Calculated properties

Task: estimate the DFT (r2SCAN) result for CsRbK2Ca4Sb4 in I4mm.
Answer: ΔHf -1.0 eV atom⁻¹

Q: What does PET-OMat-S (machine-learned potential) give for MgIrP in Pnma?
A: The ΔHf is -0.6 eV atom⁻¹.

Q: What does DFT (LDA) give for TaNi2AlGe2 in I4mm (remark: doubtful: it includes the strain energy of another functional's geometry)?
A: The ΔHf is -0.2 eV atom⁻¹.

Q: What does SevenNet-0 (machine-learned potential) give for Ti6Fe4AlIn in I4/mmm?
A: The ΔHf is -0.4 eV atom⁻¹.